Q: What does r2SCAN+U give for CeCr3(BO3)4 in R32?
A: The E_f is -2.76 eV atom⁻¹.

Task: estimate the r2SCAN meta-GGA result for Ca2Cu4As3P in P-4m2.
Answer: E_f -0.57 eV atom⁻¹